According to rev-vdW-DF2, the dissociation of adsorbed CH2CNHCH2 into adsorbed CH2CNHCH and H on the Co/Si-terminated CoSi(100) surface (remark: this method missed its lab check) has an activation barrier from the adsorbed reactant of 0.38 eV.